Task: estimate the r2SCAN result for Ca3NiAl3Sn2 [P-62m, no. 189].
Answer: resistivity × MFP, worst axis 30.4 ×10⁻¹⁶ Ω m²